First-principles data

Al2Ir [C2/m] / r2SCAN / mean distance from the Ir site to its 12 nearest neighbours 2.760 Å
IrAl [Pm] / r2SCAN / mean distance from the Ir site to its 12 nearest neighbours 2.752 Å